clean (010) face of orthorhombic NiSi (Pnma, shortest axis b), surface Ni atom (bonded to 4 Si, and to Cl of the adsorbate; 0.1 Å above the adsorbate-free surface's top heavy atom; one of 2 alike) beside intact adsorbed MoCl5, adsorption density 0.89 nm⁻² by r2SCAN ΔSCF on r2SCAN+rVV10 geometries (remark: its lab check passed, but had no case like this; the thin slab distorts; the surface is metastable, as it has a lower form; partly dissociated, with a bond stretched by over 18%; its calibration, in a metal, may not carry over; at best metastable, as a reacted form is lower) → Ni 2p3/2 core-level binding energy (CLBE, Fermi-level reference, aligned to one measured peak) 852.85 eV
clean NiAl(110) surface, surface Ni atom (bonded to 6 Al and 4 Ni, and to Cl and Ga of the adsorbate; 0.1 Å below the adsorbate-free surface's top heavy atom) beside reacted GaCl3 (split into Cl2Ga (on Al and Ni) and Cl (on Al and Ni)), adsorption density 1.08 nm⁻² by r2SCAN ΔSCF on r2SCAN+rVV10 geometries (remark: its lab check passed, but had no case like this; other products may be lower) → Ni 2p3/2 core-level binding energy (CLBE, Fermi-level reference, aligned to one measured peak) 852.54 eV, ΔEB(Ni 2p3/2) relative to the substrate line -0.33 eV, ΔBE_initial(Ni 2p3/2) vs. substrate peak -0.38 eV, final-state (screening) contribution to the Ni 2p3/2 binding energy shift from the substrate line 0.05 eV
bare Ni(111), surface Ni atom (bonded to 9 Ni; level with the surface's top heavy atom; one of 16 alike) by RPBE ΔSCF on r2SCAN+rVV10 geometries (remark: its calibration, in a metal, may not carry over; about the mean of a spin-split line) → Ni 2p3/2 core-level binding energy (CLBE, Fermi-level reference, aligned to one measured peak) 851.73 eV
gaseous tetrakis(trifluorophosphine)nickel (Ni(PF3)4), Ni atom (bonded to 4 P), isolated gas-phase molecule by HSE06 ΔSCF on r2SCAN+rVV10 geometries (remark: its lab check passed, but lacked some of these elements; its calibration, in a metal, may not carry over; less sure for a transition metal in a compound) → binding energy Eb of the nickel 2p3/2 level with respect to the vacuum level on a scale anchored to one measured peak 862.26 eV